With rev-vdW-DF2, we obtain for CH4* → CH3* + H* on Ni/Si-terminated NiSi(111) with 5.2 CH3 per nm² already adsorbed (in-plane cell area 1.16 nm²) a C-H distance in the transition state (breaking bond) of 1.78 Å, a magnitude of the transition state's imaginary frequency (rigid slab) of 603 cm-1, a net Bader charge on the adsorbate in the transition state of -0.32 e and a zero-point correction to the forward barrier of -0.10 eV.

Calculations on a single Bi adatom at a B step (with a triangular microfacet) of Pt(111) with transition-state theory on RPBE with PBEsol's prefactor (remark: the same calculation in r2SCAN+rVV10 missed its lab check on barriers; the program warned about an electronic state; the prefactor is assumed, and may be tenfold off) yield a rate per path of descending the step by exchange (25 °C) of 8.2 s⁻¹, a rate per path of descending the step by exchange (100 °C) of 1500 s⁻¹, a rate per path of descending the step by exchange (250 °C) of 600000 s⁻¹ and a rate per path of descending the step by exchange (400 °C) of 1.6e+07 s⁻¹.